HfZr4N5 (space group Immm)
functional: GGA-PBEsol
average DOS within approximately ±0.2 eV of the Fermi level: 0.302 states/eV per atom

cristobalite-like BAsO₄, +3% uniaxial strain along [110]
functional: PET-OMAD-S+D3(BJ) (machine-learned potential)
remark: without LO-TO splitting
ω_max(Γ): 921 cm^-1

SnGe3Se4 (space group Pm), +2% uniaxial strain along [100]
functional: rev-vdW-DF2
remark: doubtful
conduction-band effective mass: 0.38 m_0

tetragonal ScTaO₄ (space group P-4m2)
functional: GGA-PBE
lowest ω_opt(Γ) (< 0 if imaginary): -137.7 cm^-1